Calculated properties

crystal & symmetry & case & functional & result \\
\hline
Au2 Cu1 Mn3 Sn2 & Amm2, #38 & uniaxial [100] strain of +2% & GGA-PBE & maximum distance from Au to its first-shell neighbors 3.087 Å; mean ε$_{trans}$ -0.533 % \\
ThAu & Cmcm & +1.5% biaxial strain in the (001) plane & r2SCAN meta-GGA & maximum distance from Au to its first-shell neighbors 3.333 Å; ε$_{zz}$ (z normal to the (001) plane) -1.812 % \\
Au2 Cl3 Cs2 I3 & Fmm2, #42 & uniaxial [001] strain of -1.2% & GGA-PBE & maximum distance from Au to its first-shell neighbors 2.705 Å; mean ε$_{trans}$ 0.263 % \\
Ag1 Au1 Bi2 K4 & C2/m, #12 & (100) plane strained biaxially by +1% & r2SCAN meta-GGA & maximum distance from Au to its first-shell neighbors 2.761 Å; ε$_{zz}$ (z normal to the (100) plane) -0.795 % \\
Au1 Li1 S1 & Fddd, #70 & - & GGA-PBE & maximum distance from Au to its first-shell neighbors 2.333 Å \\
Au1 Cu1 Sn2 & Imm2, #44 & (100) plane strained biaxially by -1.5% & GGA-PBE & maximum distance from Au to its first-shell neighbors 2.930 Å; ε$_{zz}$ (z normal to the (100) plane) 1.626 % \\
Au2 Pb1 S3 & Cc, #9 & uniaxial [010] strain of +0.5% & GGA-PBE & maximum distance from Au to its first-shell neighbors 2.313 Å \\
Ag2 Au1 Cu1 In12 & Pmm2, #25 & (100) plane strained biaxially by -1.6% & r2SCAN meta-GGA & maximum distance from Au to its first-shell neighbors 2.977 Å; ε$_{zz}$ (z normal to the (100) plane) 1.637 % \\
Au4 Cu3 Pd1 Sn4 & C2/m, #12 & at 1.5 gigapascals & r2SCAN meta-GGA & maximum distance from Au to its first-shell neighbors 2.944 Å; volume change -1.372 % \\
Au1 Mn3 Zn2 & Cmmm, #65 & uniaxial [001] strain of -1.6% & GGA-PBEsol & maximum distance from Au to its first-shell neighbors 2.754 Å; mean ε$_{trans}$ 0.816 % \\
Au4 In1 Sn1 & C2, #5 & (001) plane strained biaxially by +0.8% & GGA-PBEsol & maximum distance from Au to its first-shell neighbors 3.455 Å; ε$_{zz}$ (z normal to the (001) plane) -1.513 % \\
Au1 Bi1 O8 Te2 & P2, #3 & at 4 gigapascals & GGA-PBEsol & maximum distance from Au to its first-shell neighbors 2.221 Å; volume change -10.88 % \\
Al1 Au1 Mn2 & Pmmm, #47 & (001) plane strained biaxially by +0.75% & GGA-PBEsol & maximum distance from Au to its first-shell neighbors 2.823 Å; ε$_{zz}$ (z normal to the (001) plane) -0.524 % \\
Au5 Cu3 Sn8 & P2/m, #10 & uniaxial [001] strain of -1% & GGA-PBEsol & maximum distance from Au to its first-shell neighbors 2.900 Å; mean ε$_{trans}$ 0.286 % \\
Ag1 Au1 O1 & Cmme, #67 & - & GGA-PBEsol & maximum distance from Au to its first-shell neighbors 1.996 Å \\
Au1 Cu1 Sn8 & C222, #21 & uniaxial [100] strain of +1% & GGA-PBEsol & maximum distance from Au to its first-shell neighbors 2.906 Å; mean ε$_{trans}$ -0.366 % \\
Ag1 Au1 Sb2 & Cmmm, #65 & - & DFT-LDA & maximum distance from Au to its first-shell neighbors 3.215 Å \\
Au1 Pd2 & Cmcm, #63 & at 8 gigapascals & GGA-PBEsol & maximum distance from Au to its first-shell neighbors 2.786 Å; volume change -3.653 % \\
CoAuSe4 & P21/c & +1% biaxial strain in the (001) plane & GGA-PBE & maximum distance from Au to its first-shell neighbors 3.018 Å; ε$_{zz}$ (z normal to the (001) plane) -0.774 % \\